Simulation summary

Formula	Symmetry	Case	measured	Method	Remark	Result
Al2NP	#31	-	-	HISS	-	theoretical band gap 1.48 eV
KLaO2	P63/mmc	-	-	DFT-LDA	-	elastic constant C13 34.70 GPa; elastic constant C33 108.0 GPa; elastic constant C44 19.71 GPa; Poisson's ratio (Hill average) 0.301; longitudinal speed of sound in a polycrystal 5.020 km/s; transverse speed of sound in a polycrystal 2.679 km/s
Cs4TeSeS4	#8	-	-	DFT (PBEsol)	-	bulk modulus 15 GPa
MgInAlO4	R3m	-	-	PET-MAD-S 1.6+D3(BJ) (machine-learned potential)	without LO-TO splitting	highest zone-center phonon frequency 720 cm-1
Pd	-	+0.8% biaxial strain in the (110) plane	unstrained Pd (Fm-3m): band gap = 0 eV (a metal, no gap)	r2SCAN meta-GGA	-	theoretical band gap 0.00 eV
CdMn2TiO6	R3	on the lattice of CdMn2SnO6	-	LAK	-	theoretical band gap 1.17 eV
Cd2InN	R-3m	-	-	HSE06 hybrid DFT	-	theoretical band gap 0.00 eV
Ag2S3	Fdd2	-	-	r2SCAN meta-GGA	-	density 4.976 g/cm³; mean distance to the nearest neighbour 2.389 Å; lattice constant a 11.54 Å; lattice constant b 14.26 Å; lattice constant c 5.064 Å; mean distance from S to its 2 nearest neighbours 2.400 Å